* Sr2Au10AlGa in P-4m2: MVS density of states within about 0.4 eV of the Fermi level 0.327 states/eV per atom
* CaPd6Bi in Cmmm: DFT (r2SCAN) density of states within about 0.4 eV of the Fermi level 0.429 states/eV per atom